At the HSE06 level, missing O atom with S added, near the boundary of amorphous Al2O3 on amorphous InGaZnO4 (at a depth of 6.4 Å in amorphous InGaZnO4 from interface 1) (remark: one site in one model; one charge is only metastable; the glass itself may hold the carrier; its depth differs with its charge; this method missed its lab check) shows an ε(+2/+1) − E_VBM, a-InGaZnO4 of 3.14 eV.

According to HISS, interstitial H near the a-SiO2/a-InGaZnO4 interface (model 2) (amorphous SiO2 layer, 4.0 Å away from interface 2, bonded to 1 oxygen when the charge is +1 and to 1 silicon when it is -1) (remark: one site in one model; a metastable level in HSE06; the same calculation in HSE06 missed its lab check) has an ε(0/-1) − E_VBM, a-InGaZnO4 of 3.13 eV.